{"compound": "PaCo₂Ir", "space_group": "P4/mmm, no. 123", "method": "r2SCAN", "magnetization M [μB per atom]": 0.38}